Na3Nb4O12Sr [R-3c] / r2SCAN / energy of formation -2.85 eV/atom
Cd4S7 [R3] / r2SCAN / energy of formation -0.48 eV/atom
YGeTe [P4/nmm] / r2SCAN / energy of formation -1.02 eV/atom
MoO40Pb8Ti15 [Pm] / r2SCANh / energy of formation -2.76 eV/atom
KMo2O5 [P-1] / r2SCANh / energy of formation -2.01 eV/atom
cherepanovite (AsRh) / r2SCAN / energy of formation -0.52 eV/atom
Au2N4Zr5 [P63/mmc] / r2SCAN / energy of formation -1.49 eV/atom
Cu3SSe2 [Cmcm] / r2SCAN / energy of formation -0.24 eV/atom
BeSi2As2 [I-4m2] / r2SCAN / energy of formation -0.22 eV/atom
Ge7HgIn16S32 [C2/m] / r2SCANh / energy of formation -0.56 eV/atom
BaCl7Mg2Na [Imma] / r2SCAN+rVV10 / energy of formation -2.39 eV/atom
InPdTh [P-62m] / r2SCAN / energy of formation -0.81 eV/atom